* CdIn3AsSe4 (C2221): DFT (r2SCAN) high-frequency dielectric constant ε_∞ 7.64
* AlSiCN (Pmn21): DD-r2SCANH calculated band gap 4.63 eV